First-principles data

aqueous ligand exchange [MnF(H2O)5]²⁺ + F⁻ → [MnF2(H2O)4]⁺ + H2O by r²SCAN-D4/SMD//B3LYP-D4 with 12 explicit outer waters (remark: the same calculation in ωB97M-V/SMD missed its lab check; the method's mean absolute error on like measurements is 1.9 log units) → log10 of the binding constant at 25 °C 6.0
a single Sb adatom on monolayer MoS2 by GGA-PBEsol (remark: not checked against measurements) → adsorption energy from the free atom (negative if bound) -0.471 eV
Si(OEt)4 adsorbed on bare Si(100), with buckled dimers (p(2×2)), coverage 0.85 per nm², reacted: split into SiC6H15O3 (on Si) and C2H5O (on Si), 1 Si-O and 1 C-H bonds opened and 1 Si-H bond formed by ωB97M-V//r²SCAN+rVV10 (remark: the same calculation in r2SCAN+rVV10 missed its lab check; other products may be lower) → reactive adsorption energy from the gas (negative if exothermic) -2.69 eV
reaction CoOCl2(g) + e⁻ → CoCl2(g) + O⁻(g) by PBE0-D3(BJ)//ωB97X-D3(BJ) (remark: not checked against measurements) → thermochemical threshold energy at 0 K 0.30 eV
gaseous AlMe(iPr), name: isopropyl(methyl)aluminium by CCSD(T)//ωB97X-D3(BJ) (remark: not checked against measurements) → vertical ionization energy 6.81 eV, vertical electron affinity 0.76 eV, adiabatic electron affinity 1.07 eV, anion vertical detachment energy 1.28 eV
O atom loss from gaseous SiO(OH)2 to form Si(OH)2 by CCSD(T)//ωB97X-D3(BJ) (remark: not checked against measurements) → bond dissociation energy at 0 K 5.72 eV
polar orthorhombic (Pca21) HfO2 with uncompensated vacancies on 1.56% of the O sites, (111) film at -2% biaxial strain, Hf32O63 cell, single domain, axis 1 the long one and 3 along the polarization as counted from fluorite by GGA-PBEsol (remark: not checked against measurements) → elastic constant C44 94 GPa, elastic constant C55 102 GPa, elastic constant C66 144 GPa
F on O's site in amorphous Ga-Zn oxide (Ga:Zn = 1:2), at an O site originally bonded to Ga at 1.83 Å, Ga at 1.85 Å, Zn at 1.99 Å by HISS (remark: a learned potential made the glass; not checked against measurements; one site in one model) → transition level below conduction band (+1/-1) -0.24 eV
a free-standing (101) film of 5 cation layers cut from tetragonal (P42/nmc) Hf0.5Zr0.5O2, indexed on a 3.6 × 3.6 × 5.2 Å cell, Hf and Zr in alternate planes, at +3% biaxial strain, bare by r²SCAN+rVV10 (remark: not checked against measurements) → energy of the equally strained crystal that it was cut from relative to the bulk monoclinic (P21/c) phase without strain 135.1 meV per cation
4H-carborundum (space group P63mc), vacant Si site complexed with a vacant C site, 4H polytype, charge -1, spin 1/2, on the quasi-cubic site of C and the quasi-cubic site of Si, about Cs symmetry, nucleus: C with 3 Si at 1.78 to 1.81 Å, 3.31 Å from the atom with the most spin, mean of 2 alike by HSE06 hybrid DFT → isotropic ¹³C hyperfine coupling a 24.3 MHz, axial ¹³C hyperfine coupling b (A∥ = a + 2b) 8.41 MHz, net spin on the atom (in its Voronoi cell) 0.090 electrons, net s spin on the atom (in its PAW sphere) 0.005 electrons, net p spin on the atom (in its PAW sphere) 0.047 electrons
wurtzite gallium(III) nitride, O interstitial defect, charge -2, atom: O with 3 Ga at 1.89 Å and 3 N at 2.36 to 2.37 Å, part of the defect by r²SCAN ΔSCF (remark: such values missed their lab check) → core-level O 1s binding-energy shift (relative to O on N's site at charge +1) -4.89 eV, initial-state part of the O 1s shift (relative to O on N's site at charge +1) -5.21 eV, final-state (screening) part of the O 1s shift (relative to O on N's site at charge +1) 0.32 eV
amorphous InGaZnO4, Zn atom (bonded to 4 O; 3.28 Å from the defect) at interstitial H (charge +1; as a hydroxyl; nearest metals Ga at 2.5 Å, In at 2.6 Å, In at 2.7 Å, In at 2.9 Å and Ga at 2.9 Å) by LAK on r²SCAN geometries (remark: such values missed their lab check; a learned potential made the glass; includes a lasting rearrangement of the glass) → quadrupole coupling C_Q of ⁶⁷Zn -29.3 MHz
180° domain wall on (010) in ferroelectric orthorhombic Pca2_1 Hf0.5Zr0.5O2 with La substituted for Hf at the wall, with the tetragonal pattern reversed and the polar layers in register, which is locally Pbca, cations ordered in planes that alternate along c, at +1% biaxial strain across the polar axis, charge -1, defect at (0, 0, 0) of the non-polar parent's cell, one defect per 53 Å² of wall by LDA on r²SCAN+rVV10 geometries (remark: not checked against measurements; uncorrected for its images' field, which can attract the wall) → binding energy to the wall (positive if they attract) 0.073 eV, size of its energy difference between the two domains 0.000 eV
HfO2 in the orthorhombic Pbcn structure with 6.25% Si substitution on the cation sublattice, coherent with the (111) plane of the polar phase at +2% biaxial strain, in its own most stable orientation, one SQS supercell (Hf30Si2O64) by r²SCAN+rVV10 (remark: not checked against measurements; the polar phase is strongly distorted) → energy relative to the polar Pca21 film 14.0 meV per formula unit
LiCu2Ge (space group Fm-3m), r2SCAN structure by r²SCAN+SOC → mean Fermi velocity 11.3 ×10⁵ m/s
adsorbed C2H2 on W(110) by r²SCAN+rVV10//rev-vdW-DF2 (remark: the same calculation in rev-vdW-DF2 missed its lab check) → adsorption energy (negative if bound) -5.02 eV, formation energy (against CH4(g) and H2(g)) -0.11 eV
Ag single atom + V_Se(top) in free-standing 1T-HfSe2 monolayer, landing site for approach from below by r²SCAN+rVV10 (remark: this method missed its lab check) → height above the sheet's mid-plane -3.01 Å
aqueous cleavage of the Si-Si bond of SiH-Si at a corner of a ten-atom cage cut from silicon and capped with H, as on a (111) face (a cluster model of silicon) by water, microsolvated by 3 additional waters, in pure water, associative channel by LC-ωPBE-D3(BJ)/SMD//B3LYP-D4 (remark: this method missed its lab check; in ωB97M-V/SMD it lies below a neighboring minimum, so is no barrier from that side) → Gibbs energy of the first transition state relative to the separated reactants (Si-O forms and 2 H transfers, 25 °C) 122.9 kJ/mol, Gibbs energy of the third transition state relative to the separated reactants (2 H transfers, 25 °C) 141.2 kJ/mol
the transition state for diffusion of O into the Al-terminated γ-TiAl(110) surface, indices of the four-atom cell, the most weakly bound atom of an adsorbed layer of 4.4 O atoms/nm² (3 per cell), with the others left on the surface, between its most stable site on the surface and that up to 2.15 Å deep by rev-vdW-DF2 → height of O above the clean surface's top atoms -1.72 Å, distance from O to the nearest Al 1.83 Å, distance from O to the nearest Ti 1.91 Å, distance from O to the nearest other O of the layer 3.68 Å, Bader charge of O -1.62 e
a-InGaZnO (In:Ga:Zn = 1:2:1), O atom (bonded to 3 Ga; to 1 In and 2 Ga without the defect; 4.00 Å from the defect) at an O vacancy holding one H (charge +1; as H on metal; the missing O was bonded to 3 In and 1 Ga; nearest metals In at 1.9 Å, In at 2.5 Å, In at 2.6 Å, Ga at 2.7 Å and Zn at 3.0 Å) by HSE06 on r²SCAN geometries (remark: such values missed their lab check; a learned potential made the glass; includes a lasting rearrangement of the glass) → quadrupole coupling C_Q of ¹⁷O 5.23 MHz
DMAC (AlMe2Cl) on bare Ru(0001), coverage 0.99 per nm², reacted: split into AlCH3 (on Ru), CH3 (on Ru) and Cl (on Ru), 1 Al-C and 1 Al-Cl bonds opened by r²SCAN+rVV10 (remark: this method missed its lab check; counts from the monomer, though the vapour can be largely dimers; other products may be lower) → reactive adsorption energy from the gas (negative if exothermic) -3.21 eV
gaseous [AlMe2(NMe2)]2 by PBE0-D3(BJ) → dipole moment 0.84 D, HOMO energy -7.04 eV, calculated HOMO-LUMO gap 6.66 eV, zero-point energy 816.9 kJ/mol, standard entropy at 298 K 581 J/(mol K), harmonic wavenumber of the strongest infrared band 713 cm-1
beta-Si3N4 (0001) with 6.0 OH and 6.0 NH groups per nm², reaction N-H* + hexyne → N-(hexyne·H)* (hexyne = 3-hexyne), in-plane cell area 1.50 nm², pressure of the gas 10 Pa by transition-state theory on optB88-vdW//r²SCAN+rVV10 (remark: r2SCAN+rVV10 missed its lab check on sticking probabilities; a higher saddle may lie on the way; an unconfirmed saddle; the slab has a lower form; with estimated vibrations) → log10 of the rate constant of the reaction from the adsorbed state in s⁻¹ (250 °C) -22.9
gas-phase reaction MoBr5 → MoBr4 + Br by ωB97M-V//PBE0-D3(BJ) (remark: unsure, as CCSD(T) disagrees) → bond dissociation enthalpy at 298 K 92.2 kJ/mol, Gibbs energy of reaction at 298 K and 1 bar 56 kJ/mol, Gibbs energy of reaction at 500 K and 1 bar 32 kJ/mol, Gibbs energy of reaction at 700 K and 1 bar 9 kJ/mol